TiRuP [P-62m], r2SCAN structure / r²SCAN + Boltzmann transport with a constant mean free path (remark: not checked against measurements) / Δρ⊥/ρ0 (orbital, averaged over three axes, Bλ = 100 T·nm) 2.4 % / Δρ⊥/ρ0 (orbital, averaged over three axes, Bλ = 1000 T·nm) 56 % / orbital Δρ∥/ρ0 averaged over three axes at Bℓ = 100 T·nm 1.1 % / orbital Δρ∥/ρ0 averaged over three axes at Bℓ = 1000 T·nm 25 %
Σ7 (111) twist grain boundary in diamond-cubic Ge / DFT (r2SCAN) (remark: not checked against measurements; may depend on the cell's size) / grain boundary energy 0.516 J/m^2 / BFV (boundary free volume per unit area) 0.17 Å
vacuum-separated Hf0.5Zr0.5O2 (010) slab containing 6 cation planes and constructed from the non-centrosymmetric orthorhombic structure (space group Pca2_1), peroxide-forming O adatoms at a coverage of 2 per 27 Å² on each side, polar axis along [001], Hf and Zr on alternating planes / r²SCAN+rVV10 (remark: not checked against measurements) / average bond distance in metal layer 1 counting inward from the surface (mean of top and bottom) 2.111 Å / average bond distance in metal layer 2 counting inward from the surface (mean of top and bottom) 2.139 Å / average bond distance in metal layer 3 counting inward from the surface (mean of top and bottom) 2.139 Å
gaseous ZrF4(SMe2), name: (dimethyl sulfide)tetrafluorozirconium / B2GP-PLYP-D3(BJ)//ωB97X-D3(BJ) (remark: not checked against measurements) / VIE 10.19 eV / ionization energy (adiabatic, cation in loosely held pieces) 9.03 eV / adiabatic electron affinity (optimised anion fragmented but still loosely held together) 0.67 eV / vertical detachment energy of the anion (weakly bound fragments) 4.20 eV
nickel monosilicide (NiSi) [Pnma], anti-site disordering, chemical long-range order 0.75 on a scale from 0 for random to 1 for ordered / DFT-PBEsol (remark: the lattice partly rebuilt itself on relaxing; a cell changed shape, which a film might not allow; not fully relaxed) / DOS at EF 0.35 states/(eV atom) / total energy per atom referenced to the perfect lattice 0.161 eV atom⁻¹
gaseous Ti(SH)4, name: tetrakis(sulfanyl)titanium / PBE0-D3(BJ)//ωB97X-D3(BJ) (remark: not checked against measurements) / VIE 9.50 eV / adiabatic IP 8.91 eV / electron affinity (vertical) 1.92 eV / AEA 2.48 eV / E(neutral) − E(anion) at the anion's equilibrium geometry 2.85 eV
the gas-phase reaction PMe2Br → PMe2 + Br / PBE0-D3(BJ) / P-Br bond length to the leaving ligand in the reactant 2.245 Å / total Wiberg-Mayer bond index to the leaving ligand 0.90 / relaxed force constant of the cleaved bond, before cleavage 200 N/m / net Bader charge on the leaving group in the reactant -0.44 e / electronic bond dissociation energy without fragment relaxation 313 kJ mol⁻¹
bare Ru(0001), ordered monolayer of the thiol C6H6S (R-SH → RS* + ½ H2, R = phenyl), 4.54 molecules per nm², 2 per cell / rev-vdW-DF2 (remark: not checked against measurements) / energy of reaction per attached molecule starting from the unfunctionalised substrate and the gas (negative if downhill) -2.43 eV / monolayer formation energy per unit area from the uncoated surface and the gas (negative if favourable) -11.0 eV/nm² / bare-surface work function Φ0 5.33 eV
fluorinated monoclinic HfO2(-111) surface (18.3 F/nm²), In atom (in C2H6In; bonded to 2 C, and to 2 F of the surface) of reacted InMe3 (split into C2H6In (on F) and CH3 (on Hf)), adsorbed at a surface density of 0.76 × 10¹⁴ per cm² / r²SCAN on r²SCAN+rVV10 geometries (remark: the surface is metastable, as it has a lower form; other products may be lower) / Bader atomic charge q(In) in the electronic ground state 1.41 e / net Bader charge of the core-ionized indium atom, core-hole charge included 1.84 e / increase in the adsorbate's Bader electron population with the core hole (an overestimate of the charge transfer) 0.15
amorphous Si40C44H60 (SiC:H, [H] = 42 at.%), reaction Si-CH3 + H2 → Si-H + CH4 of one molecule with one Si-CH3 bond, for the bond with the lowest-lying transition state identified / rev-vdW-DF2 on r²SCAN+rVV10 geometries (remark: barely checked against measurements; the glass is a bond-switching model; probably about 0.2 eV too low, to judge by coupled cluster on molecules) / energy barrier relative to the most stable pre-reaction complex at the bond 2.00 eV
a-InGaZnO (In:Ga:Zn = 1:2:1), O atom (neighbours Ga at 1.82 Å (which has 4 O), Ga at 1.89 Å (5 O), In at 2.09 Å (5 O); 2.66 Å from the defect) at an O vacancy (charge 0; the missing O was bonded to 1 In, 2 Ga and 1 Zn; nearest metals Ga at 1.6 Å, In at 1.7 Å, Ga at 2.5 Å, Zn at 2.6 Å and In at 3.8 Å), smeared by 1 eV, energy axis anchored to the peak position measured for ZnO / r²SCAN with half a core hole (remark: such values missed their lab check; a learned potential made the glass) / O K-edge absorption threshold (taken at a cross-section of 0.25 Mb) 532.33 eV / O K-edge XAS intensity-weighted average energy (IWAE, 528–548 eV) 539.20 eV / X-ray absorption peak energy Ep (O K edge, 1st of 3 peaks) 534.5 eV / O K-edge XAS peak position (peak 2 of 3) 538.0 eV / energy of the 3rd of 3 absorption maxima at the oxygen K edge 540.0 eV
8-formula-unit perovskite SrTiO3 cell containing 1 In in place of Ti and 1 H on interstitial sites, most favorable arrangement found, cell and ions relaxed, space group P1, referred to pseudo-cubic axes a ≤ b ≤ c / PBEsol on r²SCAN+rVV10 geometries (remark: not checked against measurements) / average hydrogen Born charge along a 1.33 e / average Born effective charge of H along the b axis 0.30 e / mean Z*cc(H) 0.29 e
indium gallium zinc oxide (InGaZnO4) [P2/m], Sn–Zn defect pair (Sn_In–Zn_Ga), Ga and Zn ordered in rows, charge +1, spin 1/2, on the In site with 6 O at a mean 2.19 Å, about Cs symmetry, nucleus: Zn with 4 O at 1.97 Å, part of the defect, 2.52 Å from the atom with the most spin / PBEsol on HSE06 geometries (remark: not a gapped ground state in this method; the isotropic part lacks core polarization) / isotropic hyperfine coupling constant of ⁶⁷Zn -9.52 MHz / ⁶⁷Zn dipolar hyperfine coupling T (A∥ = a_iso + 2T) 3.51 MHz
otherwise clean Si(001)-2×1, strained by −1.5% in its plane, reaction H* + H* → H2(g) (recombinative desorption) at the two atoms of one dimer (Si-H and Si-H), 2.29 nm² cell / transition-state theory on HSE06-D3(BJ)//r²SCAN+rVV10 (remark: r2SCAN+rVV10 missed its lab check on barriers) / log10 of the rate constant in s⁻¹ at 400 °C -4.2 / log10 of the rate constant in s⁻¹ at 600 °C -0.1 / log10 of the rate constant in s⁻¹ at 800 °C 2.4 / log10 of the rate constant in s⁻¹ at 1000 °C 4.2
the aqueous cleavage of the Si-Si bond of Si(SiH3)(OH)2-SiH3 (a cluster model of silicon) by water (helped by HF), 3 further explicit waters, etchant at 1 mol/L, direct path with no adduct / PBE0-D3(BJ)/SMD//B3LYP-D4 (remark: this method missed its lab check) / Gibbs free energy of the reactant complex relative to the separated reactants at 25 °C 18.3 kJ mol⁻¹ / Gibbs energy change ΔG at 25 °C on going from the separate reactants to the first transition state (in which Si–O forms, Si–Si breaks and H is transferred) 95.5 kJ mol⁻¹ / Gibbs energy with respect to the infinitely separated reactants of the intermediate with the bond cleaved and a new group attached to the centre at 25 °C 90.7 kJ mol⁻¹ / free energy of the second transition state (2 hydrogen transfers) with respect to the isolated reactants at 25 °C 88.7 kJ mol⁻¹ / Gibbs free energy of the product complex relative to the separated reactants at 25 °C -72.2 kJ mol⁻¹
perovskite CaTiO3 supercell of 8 formula units with 1 Ca vacancy and 1 O vacancy, lowest-energy configuration found, zero stress, space group P1, pseudocubic axes a ≤ b ≤ c, single-domain response at 0 K and constant strain / r²SCAN+rVV10 with PBEsol's Born charges and ε∞ (remark: this method missed its lab check; functionals give different space groups; seems to include a switch that may be irreversible; the cell is polar, so this may be a frozen ferroelectric's response; r2SCAN+rVV10 overestimates undoped CaTiO3's permittivity) / large-signal permittivity along c over ±1 MV/cm 146 / field-induced polarization at 1 MV/cm along c (stiffer field polarity) 12.59 μC cm⁻² / stored energy per unit volume at 1 MV/cm applied along c in the stiffer sense 3.67 J/cm³ / dielectric polarization induced by a c-axis bias of 1 MV/cm of the softer polarity 13.12 μC cm⁻² / ESD at 1 MV/cm (along c, softer polarity) 3.84 J/cm³